Calculated properties

CaMgPt2Si2 [P-3m1], (0001) surface, ending in half a plane of Ca over PtSi / DFT (r2SCAN) / workfunction 1.73 eV